Relaxed structures from a DFT study of Re on Al's site in InAl7N8 (Cm)

They can include metastable forms and reference structures, such as a clean host or a free molecule. Learned potentials proposed many of the starting structures, and made any amorphous part.

A periodic cell (Al27In4N32Re, charge +4), relaxed in HSE06 with forces of up to 0.19 eV/Å left:
64
Lattice="-5.0701 6.3149 5.4776 5.0701 6.3149 -5.4776 -5.1002 6.3149 -5.4806" pbc="T T T"
Al -0.038 11.038 -8.202
Al -2.594 9.471 -7.424
N -0.731 9.464 -7.427
Al -2.52 12.616 -7.297
N -0.588 12.627 -7.29
Al -2.618 15.798 -7.295
N 2.136 9.461 -5.461
In 0.069 9.563 -5.543
In -5.085 12.634 -5.475
N -2.984 12.623 -5.479
N -3.17 15.795 -5.455
N 1.918 6.319 -5.448
N -2.995 6.385 -5.426
N -3.122 9.402 -5.418
Al -0.036 12.65 -5.435
Al -5.114 15.775 -5.42
N -0.796 7.821 -4.466
Re -2.591 7.897 -4.518
Al 2.527 7.887 -4.507
N -5.736 7.983 -4.471
N -5.749 10.95 -4.468
N -0.652 11.147 -4.463
Al -2.503 11.158 -4.461
Al -2.549 14.206 -4.528
N -5.757 14.309 -4.468
N -5.756 17.243 -4.457
N -3.163 7.901 -2.783
N -3.192 4.704 -2.703
Al -0.017 4.764 -2.723
N 1.892 4.754 -2.708
Al -5.24 7.9 -2.703
N 1.894 7.878 -2.712
Al -5.106 11.023 -2.728
N -3.189 11.04 -2.711
Al 0.004 11.073 -2.722
Al -5.094 14.225 -2.738
N -3.191 14.224 -2.722
Al 0.02 7.894 -2.602
N -0.724 6.33 -1.962
N -5.796 9.474 -1.951
N -0.714 12.63 -1.978
Al -7.563 12.636 -1.943
Al -2.501 3.126 -1.839
N -0.577 3.164 -1.822
Al -2.576 6.205 -1.755
N -0.577 9.486 -1.807
Al -2.456 9.593 -1.754
N -5.677 12.631 -1.809
Al -2.613 12.655 -1.841
Al -0.205 3.164 0.02
N -3.157 6.312 0.031
In -5.085 9.467 0.004
N -2.981 9.473 0.011
Al -5.048 12.545 -0.033
In -0.136 12.592 -0.026
Al -2.528 7.893 0.936
Al -2.529 4.744 0.971
N -5.745 7.792 1.011
Al -7.606 10.949 1.013
Al -2.546 11.039 0.969
N -5.757 11.191 1.004
Al -5.092 7.881 2.742
N -3.163 4.758 2.778
N -3.175 7.875 2.759

A periodic cell (Al27In4N32Re, charge +3, net moment 1 μB), relaxed in HSE06 with forces of up to 0.10 eV/Å left:
64
Lattice="-5.0701 6.3149 5.4776 5.0701 6.3149 -5.4776 -5.1002 6.3149 -5.4806" pbc="T T T"
Al -0.039 11.036 -8.198
Al -2.606 9.478 -7.394
N -0.737 9.468 -7.428
Al -2.521 12.623 -7.298
N -0.595 12.627 -7.29
Al -2.623 15.792 -7.3
N -2.965 6.33 -5.453
In 0.045 9.524 -5.524
N 2.126 9.463 -5.462
In -5.087 12.635 -5.476
N -2.985 12.628 -5.476
N -3.169 15.789 -5.453
N 1.92 6.321 -5.446
N -3.167 9.459 -5.417
Al -0.038 12.642 -5.435
Al -5.115 15.775 -5.428
N -0.759 7.798 -4.469
Re -2.618 7.889 -4.533
Al 2.538 7.891 -4.511
N -5.722 7.988 -4.472
N -5.753 10.95 -4.468
Al -2.511 11.135 -4.477
N -0.651 11.146 -4.466
Al -2.548 14.206 -4.525
N -5.757 14.312 -4.467
N -5.751 17.248 -4.46
N -3.192 4.712 -2.704
Al -0.022 4.762 -2.722
N 1.89 4.757 -2.708
Al -5.199 7.902 -2.7
N -3.188 7.937 -2.738
N 1.89 7.877 -2.717
Al -5.104 11.024 -2.728
N -3.185 11.041 -2.709
Al -0.002 11.069 -2.725
Al -5.098 14.228 -2.734
N -3.19 14.227 -2.718
Al 0 7.88 -2.645
N -0.728 6.322 -1.955
N -5.802 9.474 -1.952
N -0.711 12.629 -1.972
Al -7.565 12.631 -1.925
Al -2.503 3.137 -1.832
N -0.582 3.163 -1.823
Al -2.589 6.239 -1.768
N -0.573 9.479 -1.811
Al -2.464 9.56 -1.77
N -5.671 12.63 -1.812
Al -2.612 12.649 -1.836
Al -0.148 3.171 0.019
N -3.159 6.318 0.032
In -5.081 9.468 0
N -2.976 9.477 0.014
Al -5.061 12.572 -0.014
In -0.099 12.596 -0.024
Al -2.53 7.897 0.943
Al -2.532 4.742 0.964
N -5.743 7.79 1.01
Al -7.605 10.961 1.003
Al -2.543 11.044 0.967
N -5.748 11.18 1.005
Al -5.093 7.881 2.744
N -3.166 4.756 2.772
N -3.174 7.877 2.765

A periodic cell (Al27In4N32Re, charge +2, net moment 2 μB), relaxed in HSE06:
64
Lattice="-5.0701 6.3149 5.4776 5.0701 6.3149 -5.4776 -5.1002 6.3149 -5.4806" pbc="T T T"
Al -0.036 11.035 -8.199
Al -2.604 9.484 -7.378
N -0.729 9.469 -7.427
Al -2.524 12.627 -7.301
N -0.601 12.624 -7.288
Al -2.629 15.79 -7.302
N -3.187 9.511 -5.467
In 0.029 9.493 -5.502
N 2.124 9.464 -5.464
In -5.089 12.637 -5.479
N -2.986 12.639 -5.476
N -3.17 15.79 -5.452
N 1.918 6.321 -5.447
Al -0.037 12.635 -5.435
Al -5.118 15.778 -5.429
N -0.727 7.775 -4.476
Re -2.662 7.929 -4.516
Al 2.551 7.889 -4.518
N -5.699 7.99 -4.473
N -5.758 10.953 -4.468
Al -2.52 11.127 -4.492
N -0.657 11.146 -4.469
Al -2.547 14.212 -4.523
N -5.757 14.313 -4.466
N -5.756 17.249 -4.46
N -3.189 4.718 -2.708
Al -0.02 4.758 -2.725
N 1.893 4.761 -2.713
Al -5.179 7.903 -2.692
N -3.196 7.916 -2.67
Al -0.011 7.88 -2.684
N 1.894 7.876 -2.722
Al -5.104 11.026 -2.727
N -3.184 11.033 -2.712
Al -0.011 11.07 -2.725
Al -5.099 14.226 -2.73
N -3.19 14.227 -2.717
N -0.72 6.319 -1.955
N -5.808 9.475 -1.952
N -0.721 12.629 -1.97
Al -7.565 12.626 -1.89
Al -2.506 3.144 -1.834
N -0.587 3.161 -1.825
Al -2.589 6.257 -1.773
Al -2.471 9.538 -1.771
N -0.575 9.476 -1.812
N -5.662 12.626 -1.819
Al -2.615 12.644 -1.831
Al -0.12 3.18 0.015
N -3.158 6.312 0.038
In -5.077 9.466 -0.003
N -2.974 9.475 0.02
N -8.047 12.613 -0.002
Al -5.087 12.59 0.007
In -0.048 12.589 -0.028
Al -2.535 4.739 0.966
N -5.74 7.786 1.01
Al -2.531 7.894 0.952
Al -7.601 10.992 0.983
Al -2.54 11.051 0.962
N -5.738 11.161 1.007
Al -5.093 7.878 2.748
N -3.171 4.755 2.771
N -3.172 7.877 2.769

A periodic cell (Al27In4N32Re, charge +1, net moment 1 μB), relaxed in HSE06:
64
Lattice="-5.0701 6.3149 5.4776 5.0701 6.3149 -5.4776 -5.1002 6.3149 -5.4806" pbc="T T T"
Al -0.031 11.043 -8.192
Al -2.601 9.499 -7.364
N -0.721 9.478 -7.418
Al -2.527 12.638 -7.295
N -0.607 12.629 -7.278
Al -2.633 15.801 -7.296
In 0.002 9.459 -5.465
N 2.117 9.476 -5.464
N -3.227 9.574 -5.5
In -5.084 12.648 -5.474
N -2.982 12.655 -5.466
N 1.916 6.329 -5.446
Al -0.032 12.635 -5.43
Al -5.111 15.795 -5.424
N -3.164 15.799 -5.443
N -0.72 7.748 -4.476
Al 2.555 7.895 -4.522
N -5.69 8.002 -4.47
Re -2.746 8.019 -4.456
N -5.764 10.965 -4.464
Al -2.516 11.122 -4.499
N -0.651 11.155 -4.465
Al -2.54 14.225 -4.518
N -5.75 14.326 -4.461
N -5.749 17.27 -4.456
N -3.184 4.735 -2.709
Al -0.015 4.764 -2.722
N 1.899 4.774 -2.713
Al -5.177 7.909 -2.68
Al -0.022 7.886 -2.718
N 1.899 7.885 -2.718
Al -5.099 11.033 -2.727
N -3.178 11.038 -2.709
Al -0.01 11.082 -2.717
Al -5.093 14.234 -2.723
N -3.183 14.238 -2.714
N -3.221 7.925 -2.591
N -0.718 12.64 -1.953
N -0.713 6.324 -1.947
N -5.813 9.485 -1.947
Al -7.551 12.633 -1.859
Al -2.512 3.161 -1.831
N -0.596 3.169 -1.827
Al -2.586 6.275 -1.767
Al -2.459 9.535 -1.77
N -0.561 9.483 -1.804
N -5.643 12.632 -1.832
Al -2.609 12.651 -1.819
Al -0.114 3.197 0.01
In -5.061 9.466 -0.004
N -2.959 9.489 0.03
In -10.134 12.604 -0.023
N -7.996 12.606 -0.018
Al -5.116 12.602 0.021
N -3.153 6.321 0.05
Al -2.541 4.744 0.972
N -5.731 7.79 1.013
Al -2.525 7.906 0.964
Al -7.586 11.031 0.968
N -5.719 11.143 1.015
Al -2.53 11.073 0.962
N -3.171 4.765 2.774
Al -5.089 7.884 2.757
N -3.166 7.888 2.776

A periodic cell (Al27In4N32Re), relaxed in HSE06 with forces of up to 0.14 eV/Å left:
64
Lattice="-5.0701 6.3149 5.4776 5.0701 6.3149 -5.4776 -5.1002 6.3149 -5.4806" pbc="T T T"
Al -0.026 11.05 -8.19
N -0.718 9.483 -7.423
Al -2.603 9.512 -7.337
Al -2.525 12.644 -7.295
N -0.611 12.629 -7.279
Al -2.635 15.795 -7.3
In -0.033 9.429 -5.452
N 2.1 9.477 -5.467
N -3.241 9.641 -5.517
In -5.079 12.645 -5.47
N -2.977 12.665 -5.463
Al -0.062 6.304 -5.445
N 1.92 6.333 -5.446
Al -0.027 12.632 -5.433
Al -5.109 15.798 -5.425
N -3.162 15.783 -5.442
N -0.74 7.739 -4.466
Al 2.563 7.903 -4.523
N -5.679 8.019 -4.467
Re -2.871 7.96 -4.5
N -5.772 10.967 -4.463
Al -2.515 11.11 -4.511
N -0.646 11.157 -4.465
Al -2.533 14.223 -4.515
N -5.747 14.328 -4.461
N -5.745 17.274 -4.456
N -3.179 4.742 -2.708
Al -0.013 4.761 -2.72
N 1.9 4.781 -2.716
Al -5.125 7.912 -2.677
Al -0.044 7.877 -2.736
N 1.894 7.884 -2.721
Al -5.095 11.03 -2.73
N -3.173 11.042 -2.707
Al -0.01 11.081 -2.717
Al -5.092 14.237 -2.72
N -3.181 14.241 -2.712
N -3.226 7.945 -2.522
N -0.715 12.642 -1.95
N -0.709 6.316 -1.938
N -5.818 9.487 -1.949
Al -7.548 12.62 -1.869
Al -2.515 3.168 -1.823
N -0.602 3.167 -1.829
Al -2.588 6.309 -1.773
Al -2.458 9.514 -1.776
N -0.554 9.485 -1.802
N -5.638 12.631 -1.839
Al -2.608 12.648 -1.816
N -7.993 12.527 -0.06
Al -0.068 3.209 0.007
In -5.049 9.465 -0.014
N -2.949 9.5 0.041
In -10.114 12.612 -0.018
N -3.151 6.323 0.057
Al -2.546 4.738 0.963
N -5.723 7.791 1.015
Al -2.523 7.911 0.967
Al -7.58 11.018 0.964
N -5.71 11.134 1.016
Al -2.526 11.081 0.965
N -3.172 4.756 2.761
Al -5.085 7.887 2.763
N -3.162 7.892 2.782

A periodic cell (Al27In4N32Re, charge -1, net moment 5 μB), relaxed in HSE06 with forces of up to 0.17 eV/Å left:
64
Lattice="-5.0701 6.3149 5.4776 5.0701 6.3149 -5.4776 -5.1002 6.3149 -5.4806" pbc="T T T"
Al -0.047 11.007 -8.178
N -0.745 9.445 -7.422
Al 2.532 9.437 -7.288
Al -2.649 9.455 -7.298
Al -2.533 12.58 -7.26
N -0.626 12.58 -7.259
Al -2.641 15.76 -7.259
N -3.359 9.67 -5.563
In -5.088 6.305 -5.453
In -0.034 9.428 -5.457
N 2.084 9.434 -5.455
In -5.088 12.573 -5.437
N -2.99 12.621 -5.427
Al -0.046 12.594 -5.416
N -3.184 15.735 -5.408
Al -5.129 15.755 -5.403
Re -2.486 8.035 -4.573
Al 2.472 7.848 -4.483
Al -2.565 11.018 -4.496
Al -2.557 14.179 -4.492
N -0.438 7.669 -4.41
N -5.813 7.971 -4.435
N -5.817 10.919 -4.425
N -0.674 11.131 -4.441
N -5.766 14.275 -4.441
N -5.753 17.234 -4.444
N -3.206 4.686 -2.685
Al -0.035 4.718 -2.7
N 1.881 4.736 -2.722
Al -5.145 7.877 -2.684
Al -5.129 10.994 -2.701
N -3.215 11.003 -2.685
Al -0.032 11.026 -2.691
Al -5.122 14.188 -2.695
N -3.208 14.185 -2.685
Al 0.01 7.824 -2.648
N 1.915 7.836 -2.641
N -3.278 7.865 -2.508
N -0.731 6.269 -1.903
N -5.831 9.449 -1.919
N -0.729 12.593 -1.932
N -0.637 3.115 -1.817
Al -2.627 6.277 -1.779
Al -2.512 9.428 -1.808
N -0.583 9.43 -1.773
Al -7.599 12.591 -1.81
N -5.673 12.59 -1.796
Al -2.614 12.586 -1.809
Al -0.122 3.144 0.048
In -5.058 9.421 0.012
N -2.958 9.445 0.047
N -8.082 12.471 -0.034
Al -5.073 12.538 0.044
N -3.133 12.571 0.03
N -3.173 6.265 0.075
Al -2.58 4.692 0.99
N -5.747 7.75 1.033
Al -2.546 7.855 0.975
Al -7.626 11.001 0.982
Al -2.526 11.02 0.973
N -5.745 11.095 1.03
N -3.198 4.706 2.786
Al -5.108 7.839 2.778
N -3.192 7.846 2.78

A periodic cell (Al27In4N32Re, charge -2), relaxed in HSE06 with forces of up to 0.59 eV/Å left:
64
Lattice="-5.0701 6.3149 5.4776 5.0701 6.3149 -5.4776 -5.1002 6.3149 -5.4806" pbc="T T T"
Al -0.005 11.071 -8.244
N -0.651 9.503 -7.529
Al -2.544 9.418 -7.384
Al 2.503 9.481 -7.307
Al -2.511 12.618 -7.301
N -0.601 12.63 -7.303
Al -2.621 15.8 -7.297
N -3.508 9.863 -5.644
N 1.897 6.307 -5.456
In -4.988 6.409 -5.456
In -0.173 9.446 -5.472
N 2.039 9.486 -5.473
In -5.046 12.587 -5.473
N -2.944 12.644 -5.452
Al -5.112 15.809 -5.457
Al -0.069 6.299 -5.442
N -3.159 15.783 -5.446
Re -2.716 8.444 -4.862
Al 2.417 7.888 -4.506
Al -2.526 14.225 -4.533
N -5.724 14.309 -4.505
N -5.723 17.307 -4.511
N -0.58 7.713 -4.429
N -5.891 7.987 -4.437
N -5.845 10.977 -4.444
Al -2.458 11.093 -4.439
N -0.575 11.241 -4.443
N 1.931 4.743 -2.752
Al -5.078 14.229 -2.754
N -3.175 4.725 -2.726
Al 0.004 4.734 -2.723
Al -5.089 7.918 -2.747
Al -0.036 7.863 -2.709
N 1.883 7.874 -2.665
Al -5.12 11.051 -2.73
N -3.206 11.1 -2.683
Al 0.014 11.098 -2.693
N -3.175 14.225 -2.729
N -3.215 7.868 -2.622
N -5.799 9.483 -1.96
N -0.69 6.283 -1.928
Al -2.483 9.451 -1.947
N -0.702 12.657 -1.923
N -0.66 3.152 -1.847
Al -2.587 6.316 -1.848
N -0.559 9.487 -1.824
Al -7.565 12.704 -1.791
N -5.654 12.653 -1.838
Al -2.598 12.653 -1.796
Al -0.275 3.164 0.036
Al -5.072 6.348 0.011
N -3.142 6.319 0.004
In -5.008 9.473 -0.037
N -2.912 9.489 -0.045
N -7.988 12.547 0
Al -2.506 7.898 0.887
Al -2.502 11.066 0.916
Al -2.613 4.753 0.967
N -5.722 7.813 0.986
Al -7.583 11.047 0.958
N -5.703 11.112 1.009
Al -5.095 7.888 2.738
N -3.183 7.881 2.662
N -3.162 4.777 2.793

A periodic cell (Al27In4N32Re, charge -3, net moment 3 μB), relaxed in HSE06:
64
Lattice="-5.0701 6.3149 5.4776 5.0701 6.3149 -5.4776 -5.1002 6.3149 -5.4806" pbc="T T T"
Al -0.001 11.049 -8.214
N -0.706 9.49 -7.509
Al -2.609 9.463 -7.32
Al -2.489 12.614 -7.257
N -0.587 12.601 -7.27
Al -2.586 15.804 -7.25
N -3.356 9.93 -5.641
N 1.974 9.518 -5.5
In -5.046 12.557 -5.462
In -5.066 6.462 -5.442
In -0.283 9.363 -5.45
N -2.951 12.688 -5.421
Al -5.086 15.8 -5.435
N -3.143 15.784 -5.405
Re -2.889 8.131 -4.867
Al 2.173 7.865 -4.488
Al -2.515 11.102 -4.494
Al -2.518 14.232 -4.505
N -5.707 14.293 -4.491
N -5.682 17.294 -4.492
N 0.134 7.665 -4.411
N -6.054 7.999 -4.395
N -5.819 10.93 -4.445
N -0.633 11.18 -4.446
N 1.928 4.775 -2.769
N -3.167 4.722 -2.707
Al 0.009 4.742 -2.717
Al -5.154 7.916 -2.748
Al -5.1 11.025 -2.737
N -3.185 11.042 -2.718
Al 0.016 11.065 -2.705
Al -5.08 14.225 -2.732
N -3.169 14.217 -2.706
N -3.272 7.89 -2.552
Al 0.059 7.85 -2.635
N 1.95 7.879 -2.504
N -0.711 6.293 -1.924
Al -2.486 9.435 -1.891
N -5.779 9.499 -1.919
N -0.675 12.628 -1.949
N -0.631 3.147 -1.834
Al -2.547 3.162 -1.785
Al -2.609 6.323 -1.822
N -0.558 9.469 -1.807
N -5.636 12.626 -1.84
Al -2.559 12.608 -1.837
Al -7.561 12.67 -1.807
N -3.081 12.491 -0.064
Al -5.071 6.306 0.039
N -3.136 6.303 0.042
In -4.982 9.443 -0.008
N -2.888 9.459 -0.007
N -7.992 12.462 -0.024
Al -5.02 12.54 0.007
Al -0.121 3.094 0.061
Al -2.487 7.878 0.92
Al -2.456 11.041 0.925
Al -2.591 4.697 0.953
N -5.708 7.787 1.012
Al -7.574 11.021 0.988
N -5.697 11.104 1.013
N -3.163 7.88 2.691
N -3.157 4.751 2.785
Al -5.07 7.881 2.768

A periodic cell (Al27In4N32Re, charge -4, net moment 2 μB), relaxed in HSE06 with forces of up to 0.11 eV/Å left:
64
Lattice="-5.0701 6.3149 5.4776 5.0701 6.3149 -5.4776 -5.1002 6.3149 -5.4806" pbc="T T T"
Al -0.001 11.049 -8.209
N -0.708 9.485 -7.509
Al -2.606 9.506 -7.358
Al -2.482 12.614 -7.255
N -0.579 12.608 -7.279
Al 2.52 9.471 -7.236
Al -2.582 15.801 -7.248
N -3.343 10.021 -5.76
N 1.909 9.518 -5.496
In -5.018 12.521 -5.452
In -5.056 6.496 -5.436
In -0.414 9.322 -5.403
Al -5.121 9.37 -5.376
N -2.93 12.701 -5.41
Al -5.08 15.8 -5.437
N -3.137 15.796 -5.4
Re -2.953 8.2 -4.718
Al 2.132 7.861 -4.496
Al -2.497 11.059 -4.512
Al -2.507 14.241 -4.501
N -5.694 14.283 -4.497
N -5.671 17.298 -4.5
N 0.136 7.629 -4.393
N -5.827 10.91 -4.442
N -0.614 11.202 -4.445
N 1.931 4.798 -2.822
Al -5.137 7.934 -2.81
N -3.166 4.716 -2.702
Al 0.013 4.726 -2.709
Al -5.099 11.018 -2.746
N -3.191 11.059 -2.725
Al 0.022 11.07 -2.708
Al -5.078 14.226 -2.731
N -3.169 14.223 -2.708
Al 0.057 7.837 -2.62
N -3.248 7.85 -2.539
N 1.933 7.882 -2.479
N -0.703 6.276 -1.908
Al -2.472 9.435 -1.946
N -5.773 9.492 -1.922
Al -2.558 12.613 -1.851
N -0.672 12.629 -1.948
N -0.638 3.137 -1.829
Al -2.595 6.296 -1.8
N -0.547 9.471 -1.807
N -5.646 12.627 -1.839
Al -7.566 12.676 -1.789
N -3.103 12.478 -0.093
Al -5.067 6.31 0.032
In -4.966 9.444 -0.016
N -2.872 9.451 -0.031
N -7.984 12.502 -0.005
Al -5.028 12.523 0.007
N -3.13 6.301 0.052
Al -2.475 7.876 0.918
Al -2.445 11.049 0.891
Al -2.6 4.675 0.952
N -5.693 7.796 1.012
Al -7.58 11.04 0.988
N -5.703 11.091 1.016
N -1.042 1.656 1.082
N -3.154 7.89 2.699
N -3.152 4.755 2.797
Al -5.069 7.887 2.776

A periodic cell (Al27In4N32Re), relaxed in HSE06:
64
Lattice="-5.0701 6.3149 5.4776 5.0701 6.3149 -5.4776 -5.1002 6.3149 -5.4806" pbc="T T T"
Al -0.03 11.048 -8.194
N -0.723 9.481 -7.428
Al -2.616 9.489 -7.347
Al -2.53 12.63 -7.286
N -0.614 12.624 -7.273
Al -2.639 15.807 -7.294
N -3.241 9.57 -5.554
Al -0.054 6.296 -5.458
N 1.919 6.336 -5.451
In -0.029 9.439 -5.46
N 2.102 9.473 -5.477
In -5.075 12.64 -5.465
N -2.977 12.638 -5.456
Al -0.039 12.625 -5.426
Al -5.107 15.805 -5.423
N -3.164 15.792 -5.441
N -0.684 7.734 -4.451
Al 2.554 7.901 -4.525
N -5.692 8.015 -4.46
N -5.768 10.958 -4.467
Al -2.538 11.041 -4.513
N -0.663 11.149 -4.466
Al -2.538 14.216 -4.523
N -5.748 14.33 -4.468
N -5.737 17.29 -4.462
Re -2.745 7.979 -4.334
N -3.183 4.741 -2.718
Al -0.017 4.766 -2.726
N 1.897 4.779 -2.721
Al -5.174 7.912 -2.662
Al -0.016 7.884 -2.709
N 1.908 7.883 -2.711
Al -5.1 11.036 -2.729
N -3.188 11.057 -2.704
Al -0.012 11.082 -2.722
Al -5.093 14.24 -2.727
N -3.182 14.244 -2.721
N -3.247 7.945 -2.457
N -0.715 12.644 -1.951
N -0.715 6.321 -1.934
N -5.822 9.494 -1.94
Al -7.554 12.633 -1.89
Al -2.515 3.166 -1.836
N -0.604 3.169 -1.835
Al -2.594 6.28 -1.754
Al -2.457 9.544 -1.784
N -0.549 9.49 -1.794
N -5.64 12.639 -1.846
Al -2.608 12.656 -1.824
N -7.984 12.582 -0.103
Al -0.068 3.197 0.004
In -5.045 9.472 -0.007
N -2.945 9.514 0.038
In -10.096 12.63 -0.021
N -3.157 6.311 0.061
Al -7.594 11.054 0.94
Al -2.544 4.73 0.959
N -5.729 7.792 1.005
Al -2.525 7.915 0.951
N -5.723 11.144 1.01
Al -2.521 11.089 0.963
N -3.175 4.753 2.748
N -3.171 7.889 2.748
Al -5.088 7.886 2.751

A periodic cell (Al27In4N32Re, charge -2, net moment 2 μB), relaxed in HSE06:
64
Lattice="-5.0701 6.3149 5.4776 5.0701 6.3149 -5.4776 -5.1002 6.3149 -5.4806" pbc="T T T"
Al -0.019 11.071 -8.234
N -0.695 9.512 -7.508
Al -2.603 9.474 -7.325
Al -2.522 12.633 -7.303
N -0.614 12.636 -7.301
Al -2.635 15.806 -7.299
N -3.434 9.839 -5.605
In -4.961 6.419 -5.456
In -0.158 9.434 -5.462
N 2.028 9.489 -5.48
In -5.066 12.603 -5.472
N -2.963 12.666 -5.461
Al -5.117 15.815 -5.454
N -3.168 15.776 -5.447
Re -2.607 8.251 -4.886
Al 2.436 7.896 -4.521
Al -2.507 11.09 -4.484
N -0.618 11.225 -4.455
Al -2.535 14.227 -4.53
N -5.733 14.322 -4.495
N -5.713 17.321 -4.511
N -0.54 7.653 -4.442
N -5.866 8.011 -4.448
N -5.847 10.979 -4.448
N 1.917 4.775 -2.758
N -3.181 4.737 -2.726
Al -0.003 4.75 -2.727
Al -5.115 7.932 -2.734
Al -0.033 7.859 -2.715
N 1.885 7.883 -2.679
Al -5.12 11.049 -2.739
N -3.202 11.089 -2.702
Al -0.008 11.097 -2.707
Al -5.093 14.245 -2.744
N -3.18 14.238 -2.724
N -3.267 7.924 -2.569
N -5.821 9.5 -1.958
N -0.715 6.296 -1.93
Al -2.489 9.467 -1.914
N -5.647 12.647 -1.852
N -0.695 12.659 -1.921
Al -2.555 3.178 -1.824
N -0.646 3.165 -1.839
Al -2.613 6.347 -1.848
N -0.562 9.485 -1.827
Al -7.564 12.668 -1.836
Al -2.59 12.654 -1.812
Al -0.187 3.187 0.034
Al -5.087 6.343 0.015
N -3.153 6.328 0.017
In -5.003 9.449 -0.046
N -2.907 9.505 -0.023
N -7.942 12.491 -0.036
Al -5.104 12.57 0.016
N -3.151 12.62 0.006
Al -2.513 7.912 0.91
Al -2.493 11.079 0.925
Al -2.611 4.749 0.954
N -5.728 7.806 0.997
Al -7.569 11.015 0.961
N -5.694 11.088 1.005
Al -5.093 7.895 2.748
N -3.18 7.895 2.696
N -3.182 4.771 2.77

A periodic cell (Al27In4N32Re, charge -3, net moment 1 μB), relaxed in HSE06:
64
Lattice="-5.0701 6.3149 5.4776 5.0701 6.3149 -5.4776 -5.1002 6.3149 -5.4806" pbc="T T T"
Al -0.027 11.045 -8.202
N -0.737 9.48 -7.494
Al -2.623 9.536 -7.391
Al -2.511 12.627 -7.264
N -0.607 12.61 -7.278
Al -2.607 15.801 -7.252
Al 2.491 9.473 -7.247
N -3.342 9.942 -5.721
N 1.904 9.522 -5.5
In -5.071 12.544 -5.46
In -5.111 6.457 -5.431
In -0.398 9.334 -5.407
Al -0.019 12.628 -5.446
N -2.977 12.698 -5.424
Al -5.107 15.797 -5.435
N -3.165 15.808 -5.406
Re -3.023 8.233 -4.707
Al 2.114 7.862 -4.503
Al -2.509 11.111 -4.528
Al -2.541 14.245 -4.505
N -5.73 14.289 -4.487
N -5.712 17.281 -4.486
N 0.123 7.639 -4.406
N -5.848 10.919 -4.447
N -0.64 11.198 -4.447
N 1.89 4.803 -2.808
Al -5.178 7.921 -2.799
N -3.196 4.722 -2.705
Al -0.032 4.738 -2.716
Al -5.122 11.015 -2.747
N -3.203 11.027 -2.747
Al -0.007 11.069 -2.706
Al -5.105 14.221 -2.727
N -3.197 14.215 -2.711
Al 0.036 7.841 -2.63
N -3.266 7.864 -2.587
N 1.915 7.887 -2.493
N -0.736 6.288 -1.918
Al -2.497 9.433 -1.893
N -5.798 9.488 -1.929
Al -2.582 12.602 -1.858
N -0.697 12.629 -1.95
N -0.663 3.142 -1.83
Al -2.626 6.304 -1.81
N -0.579 9.469 -1.807
N -5.673 12.622 -1.834
Al -7.592 12.653 -1.795
N -3.121 12.469 -0.098
N -3.157 6.311 0.05
In -5.019 9.449 -0.01
N -2.922 9.441 -0.014
Al -5.041 12.526 0.004
N -8.037 12.559 0.01
Al -0.099 3.074 0.083
Al -2.623 4.684 0.949
Al -2.51 7.874 0.938
Al -2.484 11.042 0.897
N -5.728 7.791 1.013
Al -7.617 11.062 0.983
N -5.742 11.107 1.01
N -1.044 1.655 1.067
N -3.178 7.894 2.737
N -3.179 4.756 2.798
Al -5.101 7.887 2.774

A periodic cell (Al27In4N32Re, charge -1, net moment 1 μB), relaxed in HSE06:
64
Lattice="-5.0701 6.3149 5.4776 5.0701 6.3149 -5.4776 -5.1002 6.3149 -5.4806" pbc="T T T"
Al -0.04 11.01 -8.178
N -0.732 9.439 -7.417
Al 2.54 9.436 -7.282
Al -2.628 9.457 -7.32
Al -2.548 12.589 -7.267
Al -2.659 15.757 -7.275
N -0.639 12.573 -7.249
N -3.257 9.627 -5.565
In -4.988 6.3 -5.46
N 2.064 9.424 -5.457
N 1.897 6.296 -5.431
In -0.081 9.376 -5.43
In -5.086 12.592 -5.446
N -2.988 12.612 -5.432
Al -0.047 12.58 -5.408
N -3.178 15.729 -5.416
Al -5.123 15.766 -5.406
Al 2.534 7.859 -4.5
N -5.788 10.91 -4.45
Al -2.548 11.006 -4.495
Al -2.546 14.172 -4.499
N -5.76 14.286 -4.45
N -0.738 7.682 -4.437
Re -2.878 7.918 -4.366
N -5.72 7.99 -4.425
N -0.671 11.111 -4.441
N -5.745 17.257 -4.449
N -3.192 4.69 -2.691
Al -0.024 4.715 -2.702
N 1.887 4.742 -2.712
Al -0.065 7.833 -2.713
N 1.875 7.837 -2.688
Al -5.112 10.983 -2.715
N -3.198 11.016 -2.68
Al -0.027 11.037 -2.696
Al -5.104 14.194 -2.708
N -3.192 14.197 -2.697
Al -5.152 7.865 -2.636
N -3.285 7.897 -2.374
N -0.728 6.267 -1.911
N -5.846 9.45 -1.919
Al -7.567 12.577 -1.873
N -0.722 12.599 -1.913
N -0.619 3.118 -1.81
N -0.565 9.443 -1.775
Al -2.477 9.47 -1.781
N -5.65 12.59 -1.842
Al -2.618 12.608 -1.793
Al -2.613 6.257 -1.74
N -7.966 12.443 -0.108
Al -0.042 3.152 0.027
In -5.043 9.419 0.003
Al -5.173 12.572 0.042
N -3.167 6.261 0.089
N -2.946 9.479 0.063
Al -2.563 4.674 0.975
N -5.735 7.747 1.032
Al -2.538 7.873 0.969
Al -7.596 10.987 0.965
N -5.722 11.08 1.037
Al -2.528 11.057 0.978
N -3.193 4.698 2.757
Al -5.098 7.838 2.782
N -3.181 7.846 2.77
